[r2SCAN ΔSCF on r2SCAN+rVV10 geometries] α-cristobalite SiO2(101) with 4.9 single silanols per nm², O atom (bonded to Mo) of intact adsorbed MoOCl4, coverage 0.61 per nm² (remark: its lab check passed, but had no case like this): binding energy Eb of the oxygen 1s level with respect to the vacuum level of the surface without adsorbates (calibrated to one measured line) = 537.98 eV, O 1s binding energy shift relative to the substrate peak = 0.01 eV, initial-state O 1s chemical shift referenced to the substrate signal = 1.84 eV, core-hole screening contribution to the O 1s BE shift relative to the substrate signal = -1.83 eV
[HSE06 ΔSCF on r2SCAN+rVV10 geometries] OH-terminated m-HfO₂(1̄11) (terminal OH: 2.3 nm⁻², bridging OH: 2.3 nm⁻²), surface O atom (bonded to 3 Hf, and to Si of the adsorbate; 1.0 Å below the adsorbate-free surface's top heavy atom) beside intact adsorbed SiH2(NHtBu)2, surface concentration Γ = 0.76 nm⁻² (remark: its lab check passed, but had no case like this): binding energy Eb of the oxygen 1s level with respect to the vacuum level of the surface without adsorbates (calibrated to one measured line) = 536.01 eV, O 1s binding energy shift relative to the substrate peak = 0.82 eV
[HSE06 ΔSCF on r2SCAN+rVV10 geometries] amorphous Al₂O₃ surface at a coverage of 7.2 OH per nm², surface O atom (bonded to H and Al, and to Ta of the adsorbate; 0.6 Å below the adsorbate-free surface's top heavy atom) beside reacted Ta(NMe2)5 (turned into C10H31N5Ta (with H from the slab, on O)), surface concentration Γ = 0.45 nm⁻² (remark: its lab check passed, but had no case like this; one small patch, and a learned potential made the glass; the surface is metastable, as it has a lower form; other products may be lower): binding energy Eb of the oxygen 1s level with respect to the vacuum level of the surface without adsorbates (calibrated to one measured line) = 536.80 eV, O 1s binding energy shift relative to the substrate peak = 0.81 eV